[r²SCAN] Sc₆MgZr₃ (space group P2₁/m): volume = 24.1 Å³ per atom